First-principles data

We ran transition-state theory on HSE06-D3(BJ)//r2SCAN+rVV10 on the reaction Ge2H6 → GeH3* + GeH3* on amorphous HfO2 with 6.7 OH/nm² (lateral cell area 1.19 nm², under 10 Pa of gas) (remark: r2SCAN+rVV10 missed its lab check on sticking probabilities; a lower path may exist; one patch of a glass that a learned potential made; the product can fall back, so it assumes a further step that takes 1 s; with estimated vibrations) and found that its log10 of the site-normalised net rate (s⁻¹) at 150 °C, parallel reactions not considered is -11.1, its log10 of the site-normalised net rate (s⁻¹) at 250 °C, parallel reactions not considered is -11.5, its log10 of the site-normalised net rate (s⁻¹) at 350 °C, parallel reactions not considered is -11.8 and its log10 of the site-normalised net rate (s⁻¹) at 450 °C, parallel reactions not considered is -12.0.

When the reaction MoCl5 → MoCl4* + Cl* on Ge(100) (2×1) reconstructed surface with every dimer atom capped by one H (supercell area of 1.28 nm²) is calculated with optB88-vdW//r2SCAN+rVV10 (remark: r2SCAN+rVV10 missed its lab check on barriers; a lower path may exist; an electron probably moves on adsorption), the activation energy Ea referenced to the adsorbed state is 1.07 eV.

We ran ωB97M-V//r2SCAN+rVV10 on the reaction Ru(dmbd)(CO)3 → Ru(dmbd)(CO)2* + CO (Ru(dmbd)(CO)3 = tricarbonyl(2,3-dimethylbutadiene)ruthenium) on (0001) face of beta-Si3N4 with a mixed termination of 6.0 Cl and 6.0 NH per square nanometre (supercell area of 1.50 nm²) (remark: not checked against measurements) and found that its energy change of reaction from isolated reactants to adsorbed products is 0.72 eV, its reaction energy including product desorption, relative to the separated reactants is 0.85 eV and its energy required to desorb the gaseous product is 0.13 eV.

We ran transition-state theory on rev-vdW-DF2//r2SCAN+rVV10 on the reaction Ru(dmpd)2 → Ru(dmpd)* + dmpd* (Ru(dmpd)2 = bis(2,4-dimethylpentadienyl)ruthenium) at a full inhibitor layer of butanethiol (bound by BuSH → C4H9S* + ½ H2; 6.1 per nm²), less one molecule per cell, on Cu (111), bare (lateral cell area 1.48 nm², under 10 Pa of gas) (remark: not checked against measurements; a surface atom is drawn up, over an unknown barrier; from a constrained structure, not a true saddle; its electronic state is in doubt; the final products' energy is unknown; with estimated vibrations) and found that its log10 of the site-normalised net rate (s⁻¹) at 150 °C, parallel reactions not considered is -54.1, its log10 of the site-normalised net rate (s⁻¹) at 250 °C, parallel reactions not considered is -43.9 and its log10 of the site-normalised net rate (s⁻¹) at 350 °C, parallel reactions not considered is -37.0.

We ran transition-state theory on optB88-vdW//r2SCAN+rVV10 on the reaction O-[C10H23Si]* + Ru(EtCp)2 → O-Ru(EtCp)* + [C10H23Si]EtCp (Ru(EtCp)2 = bis(ethylcyclopentadienyl)ruthenium) at a full inhibitor layer of (dimethylamino)dimethyl(octyl)silane (bound by SiMe2(nOct)(NMe2) + H* → SiC10H23* + C2H7N; 2.8 per nm²) on amorphous SiO2 with 4.1 OH/nm² (lateral cell area 1.45 nm², under 10 Pa of gas) (remark: not checked against measurements; a structure isn't fully relaxed; from a constrained structure, not a true saddle; one patch of a glass that a learned potential made; the slab has a lower form; with estimated vibrations) and found that its Arrhenius activation energy at 250 °C, relative to the adsorbed state is 5.62 eV, its log10 of the forward rate constant from the adsorbed state (s⁻¹) at 250 °C is -43.1 and its decadic logarithm of the reaction probability per incident molecule at 250 °C is -48.6.

When the reaction Ru(acac)2(CO)2 → Ru(acac)2(CO)* + CO* (Ru(acac)2(CO)2 = bis(acetylacetonato)dicarbonylruthenium) at a full inhibitor layer of butanethiol (bound by BuSH → C4H9S* + ½ H2; 5.7 per nm²), less one molecule per cell, on Ru (0001), bare (lateral cell area 1.57 nm², under 10 Pa of gas) is calculated with transition-state theory on r2SCAN+rVV10 (remark: not checked against measurements; a higher saddle may lie on the way; a product has no bond to the surface, and might desorb; from a constrained structure, not a true saddle; other bonds change too; the inhibitors move aside, over an unknown barrier; with estimated vibrations), the log10 kr (reverse reaction, kr in s⁻¹) at 250 °C is 9.8.

When the reaction [C4H9S]* + Hf(NMe2)4 → NMe2* + [C4H9S]Hf(NMe2)3 (Hf(NMe2)4 = tetrakis(dimethylamido)hafnium) at a full inhibitor layer of butanethiol (bound by BuSH → C4H9S* + H*; 2.5 per nm²), less one molecule per cell, on pristine TiC(100) (supercell area of 1.21 nm²) is calculated with optB88-vdW//r2SCAN+rVV10 (remark: not checked against measurements), the energy change of reaction from isolated reactants to adsorbed products is -0.86 eV.

When the reaction RuCpEt(CO)2 → Ru(C5H5)(CO)2* + Et* (RuCpEt(CO)2 = dicarbonyl(cyclopentadienyl)(ethyl)ruthenium) at a full inhibitor layer of acetylacetone (enol) (bound by Hacac → C5H7O2* + ½ H2; 3.4 per nm²), less one molecule per cell, on pristine TiN(100) (lateral cell area 1.78 nm², under 10 Pa of gas) is calculated with transition-state theory on r2SCAN+rVV10 (remark: not checked against measurements; its electronic state is in doubt; the product can fall back, so it assumes a further step that takes 1 s; with estimated vibrations), the log10 of the site-normalised net rate (s⁻¹) at 150 °C, parallel reactions not considered is -5.5, the log10 of the site-normalised net rate (s⁻¹) at 250 °C, parallel reactions not considered is -4.7 and the log10 of the site-normalised net rate (s⁻¹) at 350 °C, parallel reactions not considered is -5.9.

When the reaction Ta(NMe2)5 → Ta(NMe2)4* + NMe2* (Ta(NMe2)5 = pentakis(dimethylamido)tantalum) at a full inhibitor layer of acetic acid (bound by AcOH → C2H3O2* + ½ H2; 5.2 per nm²), less one molecule per cell, on bare cubic-phase TaN(100) with a distortion (lateral cell area 1.54 nm², under 10 Pa of gas) is calculated with transition-state theory on r2SCAN+rVV10 (remark: not checked against measurements; a product has no bond to the surface, and might desorb; from a constrained structure, not a true saddle; its electronic state is in doubt; the ideal slab's distortion is peculiar to this cell; with estimated vibrations), the log10 kr (reverse reaction, kr in s⁻¹) at 250 °C is -0.6.

We ran transition-state theory on optB88-vdW//r2SCAN+rVV10 on the reaction Ru(C5H5)(CO)2* + H2 → RuH(C5H5)(CO)2* + H* (with that H on an atom that held the fragment, and then RuC7H6O2 leaves to the gas) on O-Ru(C5H5)(CO)2*-bearing amorphous Ta2O5 (4.7 OH per nm²) from O-H* + Ru(C5H5)(C2H5)(CO)2 → O-Ru(C5H5)(CO)2* + C2H6 (lateral cell area 1.27 nm², under 10 Pa of gas) (remark: not checked against measurements; one patch of a glass that a learned potential made; the slab has a lower form) and found that its Arrhenius activation energy at 250 °C, relative to the adsorbed state is 1.27 eV, its log10 of the forward rate constant from the adsorbed state (s⁻¹) at 250 °C is -0.6, its log10 kr (reverse reaction, kr in s⁻¹) at 250 °C is 0.0, its EA (Arrhenius) for volatile product desorption at 250 °C is 1.04 eV, its lg(k_des/s⁻¹) for gaseous product desorption, T = 250 °C is 8.8 and its decadic logarithm of the reaction probability per incident molecule at 250 °C is -13.6.

We ran transition-state theory on rev-vdW-DF2//r2SCAN+rVV10 on tetrakis(dimethylamido)molybdenum adsorbed on a full inhibitor layer of aniline (bound by aniline → C6H6N* + ½ H2; 2.7 per nm²), less one molecule per cell, on W (110), bare (lateral cell area 1.48 nm², under 10 Pa of gas) (remark: not checked against measurements; its electronic state is in doubt; with estimated vibrations) and found that its log10(equilibrium coverage) of the molecularly adsorbed species at 250 °C, as a fraction of sites and with reactions neglected is -7.6.

We ran transition-state theory on optB88-vdW//r2SCAN+rVV10 on the reaction Hf(NMe2)4 → C8H23HfN4* + H* (by C-H scission; Hf(NMe2)4 = tetrakis(dimethylamido)hafnium) at a full inhibitor layer of aniline (bound by aniline → C6H6N* + H*; 3.6 per nm²), less one molecule per cell, on unpassivated (111)-oriented CoSi2 with a terminal Si-Co-Si trilayer (lateral cell area 1.10 nm², under 10 Pa of gas) (remark: not checked against measurements; an unconfirmed saddle; assumes that the H is carried off; with estimated vibrations) and found that its log10 of the site-normalised net rate (s⁻¹) at 150 °C, parallel reactions not considered is -7.8, its log10 of the site-normalised net rate (s⁻¹) at 250 °C, parallel reactions not considered is -8.0 and its log10 of the site-normalised net rate (s⁻¹) at 350 °C, parallel reactions not considered is -8.1.

When the reaction Ru(cymene)(C6H7)* + H2 → RuH(C6H7)(cymene·H)* on Cu2O(100) with 5.6 bridging OH per nm² (a model of copper's native oxide), carrying the product of Ru(cymene)(chd) → C16H21Ru* + H* (by C-H scission, and then H2O leaves to the gas, taking the surface's OH with it) (lateral cell area 1.43 nm², under 10 Pa of gas) is calculated with transition-state theory on HSE06-D3(BJ)//r2SCAN+rVV10 (remark: not checked against measurements; a lower path may exist; the precursor's own reaction is doubtful; the product can fall back, so it assumes a further step that takes 1 s; with estimated vibrations), the log10 of the site-normalised net rate (s⁻¹) at 150 °C, parallel reactions not considered is -21.1, the log10 of the site-normalised net rate (s⁻¹) at 250 °C, parallel reactions not considered is -19.0, the log10 of the site-normalised net rate (s⁻¹) at 350 °C, parallel reactions not considered is -17.6 and the log10 of the site-normalised net rate (s⁻¹) at 450 °C, parallel reactions not considered is -16.6.

When the reaction Ru(tmm)(CO)3 → Ru(tmm)(CO)2* + CO (Ru(tmm)(CO)3 = tricarbonyl(trimethylenemethane)ruthenium) at a full inhibitor layer of acetylacetone (enol) (bound by Hacac + OH* → C5H7O2* + H2O; 2.5 per nm²) on native-oxide model for ruthenium consisting of a disordered RuO2 layer on Ru(0001) with 3.8 OH per square nanometre (lateral cell area 1.57 nm², under 10 Pa of gas) is calculated with transition-state theory on optB88-vdW//r2SCAN+rVV10 (remark: not checked against measurements; from a constrained structure, not a true saddle; its electronic state is in doubt; one patch of a glass that a learned potential made; the constraint may raise the top; the true top may be higher; with estimated vibrations), the Arrhenius activation energy at 250 °C, relative to the adsorbed state is 1.64 eV, the log10 of the forward rate constant from the adsorbed state (s⁻¹) at 250 °C is -3.1 and the decadic logarithm of the reaction probability per incident molecule at 250 °C is -10.5.

When the initial uptake of bis(acetylacetonato)dicarbonylruthenium with no inhibitor on bare Co(0001) vs. a-SiO2 (4.1 OH/nm²) (10 Pa precursor partial pressure) is calculated with transition-state theory on r2SCAN+rVV10 (no better than guessing on published processes) (remark: this method missed its lab check on sticking probabilities; first steps on ideal surfaces, not a film's selectivity; one patch of a glass that a learned potential made; the slab has a lower form; this approach missed its lab check on selectivity; uptake on Co(0001) may be too high; uptake on SiO2 is rough), the base-10 logarithm of the uptake rate on Co(0001) relative to SiO2 at 250 °C is 11.9 and the base-10 logarithm of the uptake rate on Co(0001) relative to SiO2 at 350 °C is 10.4.

We ran ωB97M-V//r2SCAN+rVV10 on the reaction Ru(dmbd)(CO)3 → Ru(dmbd)(CO)2* + CO (Ru(dmbd)(CO)3 = tricarbonyl(2,3-dimethylbutadiene)ruthenium) on Si(100)-(2×1) with one Si–OH and one Si–H per dimer and all Si–OH sites along the same edge of the row (supercell area of 1.18 nm²) (remark: not checked against measurements) and found that its energy change of reaction from isolated reactants to adsorbed products is 0.48 eV, its reaction energy including product desorption, relative to the separated reactants is 0.55 eV and its energy required to desorb the gaseous product is 0.07 eV.

When the reaction [C2H5O]* + MoCl5 → Cl* + [C2H5O]MoCl4 at a full inhibitor layer of ethanol (bound by EtOH + OH* → C2H5O* + H2O; 3.4 per nm²), less one molecule per cell, on native oxide of tungsten, modeled as amorphous WO3 with 4.1 OH per nm² (lateral cell area 1.46 nm², under 10 Pa of gas) is calculated with transition-state theory on r2SCAN+rVV10 (remark: not checked against measurements; a higher saddle may lie on the way; a lower path may exist; an unconfirmed saddle; one patch of a glass that a learned potential made; with estimated vibrations), the lg(A/s⁻¹) for the forward reaction of the adsorbed reactant, T = 400 °C is 13.2 and the log10 of the forward rate constant from the adsorbed state (s⁻¹) at 400 °C is -1.4.

We ran r2SCAN+rVV10 on the reaction SiMe3(NMe2) → SiMe3* + NMe2* (SiMe3(NMe2) = (dimethylamino)trimethylsilane) on hydroxylated (0001) face of hexagonal wurtzite ZnO with OH in bridging positions at 5.6 groups per nm² (supercell area of 1.08 nm²) (remark: this method missed its lab check on barriers; a lower path may exist; an unconfirmed saddle; the polar slab has an unscreened field; the saddle may be that of another motion) and found that its ETS relative to the separated reactants is -0.29 eV.

We ran r2SCAN+rVV10 on the reaction [C2H3O2]* + MoCl5 → Cl* + [C2H3O2]MoCl4* at a full inhibitor layer of acetic acid (bound by AcOH + OH* → C2H3O2* + H2O; 4.1 per nm²) on Mo native oxide, modeled as a-MoO3 with 4.1 OH/nm² (supercell area of 1.46 nm²) (remark: not checked against measurements; a structure isn't fully relaxed; one patch of a glass that a learned potential made; the reference layer relaxed to a lower form) and found that its energy change of reaction from isolated reactants to adsorbed products is -1.08 eV.

We ran transition-state theory on HSE06-D3(BJ)//r2SCAN+rVV10 on the reaction Ru(dmbd)(CO)3 → Ru(dmbd)(CO)2* + CO (Ru(dmbd)(CO)3 = tricarbonyl(2,3-dimethylbutadiene)ruthenium) on amorphous Al2O3 with a surface F density of 7.2 nm⁻² (lateral cell area 1.11 nm², under 10 Pa of gas) (remark: r2SCAN+rVV10 missed its lab check on sticking probabilities; one patch of a glass that a learned potential made; the slab has a lower form) and found that its log10 of the site-normalised net rate (s⁻¹) at 150 °C, parallel reactions not considered is -5.8, its log10 of the site-normalised net rate (s⁻¹) at 250 °C, parallel reactions not considered is -4.9, its log10 of the site-normalised net rate (s⁻¹) at 350 °C, parallel reactions not considered is -4.2 and its log10 of the site-normalised net rate (s⁻¹) at 450 °C, parallel reactions not considered is -3.7.

When the reaction [C7H5O2]* + MoO2Cl2 → Cl* + [C7H5O2]MoO2Cl* at a full inhibitor layer of benzoic acid (bound by PhCOOH → C7H5O2* + ½ H2; 2.0 per nm²) on Mo (110), bare (lateral cell area 1.54 nm², under 10 Pa of gas) is calculated with transition-state theory on rev-vdW-DF2//r2SCAN+rVV10 (remark: not checked against measurements; a lower path may exist; from a constrained structure, not a true saddle; the product can fall back, so it assumes a further step that takes 1 s; the top may be a constrained point on the way into the layer; with estimated vibrations), the log10 of the site-normalised net rate (s⁻¹) at 250 °C, parallel reactions not considered is -10.2, the log10 of the site-normalised net rate (s⁻¹) at 400 °C, parallel reactions not considered is -8.3 and the log10 of the site-normalised net rate (s⁻¹) at 550 °C, parallel reactions not considered is -9.2.

When the reaction MoCl5 → MoCl4* + Cl* at a full inhibitor layer of acetylacetone (enol) (bound by Hacac + OH* → C5H7O2* + H2O; 3.0 per nm²) on hydroxylated m-ZrO2(-111), bridging OH coverage 4.5 nm⁻² (lateral cell area 1.33 nm², under 10 Pa of gas) is calculated with transition-state theory on HSE06-D3(BJ)//r2SCAN+rVV10 (remark: not checked against measurements; from a constrained structure, not a true saddle; the adsorbed precursor is ionized, so this holds only at about one per cell; the inhibitors move aside, over an unknown barrier; the product can fall back, so it assumes a further step that takes 1 s; the top may be a constrained point on the way into the layer; with estimated vibrations), the log10 of the site-normalised net rate (s⁻¹) at 250 °C, parallel reactions not considered is -11.4.

We ran transition-state theory on rev-vdW-DF2//r2SCAN+rVV10 on the reaction C4H7O* → C4H6O + H* at a full inhibitor layer of butanal (bound by butanal → C4H7O* + ½ H2; 5.4 per nm²) on Pt (111), bare (supercell area of 1.67 nm²) (remark: r2SCAN+rVV10 missed its lab check on layers' densities and losses; the reference surface relaxed to a lower form) and found that its Arrhenius activation energy for the forward reaction (250 °C) is 0.91 eV, its log10 k_fwd (k_fwd in s⁻¹) at 250 °C is 4.0 and its log10 kr (reverse reaction, kr in s⁻¹) at 250 °C is 7.2.

We ran transition-state theory on optB88-vdW//r2SCAN+rVV10 on the reaction HfCl4 → HfCl3* + Cl* at a full inhibitor layer of 3-hexyne (bound by hexyne + H* → C6H11*; 2.8 per nm²) on wurtzite CoO(0001) with 5.7 bridging OH per nm² (a model of cobalt's native oxide) (1.40 nm² cell, gas at 10 Pa) (remark: not checked against measurements; from a constrained structure, not a true saddle; in the adsorbed product the ligand only bridges to the surface; the product can fall back, so it assumes a further step that takes 1 s; the top may be a constrained point on the way into the layer; the top of the way in, as none of the reaction's own was located; this method nearly closes the oxide's gap; with estimated vibrations) and found that its log10 of the site-normalised net rate (s⁻¹) at 150 °C, parallel reactions not considered is -6.3, its log10 of the site-normalised net rate (s⁻¹) at 250 °C, parallel reactions not considered is -7.6 and its log10 of the site-normalised net rate (s⁻¹) at 350 °C, parallel reactions not considered is -8.4.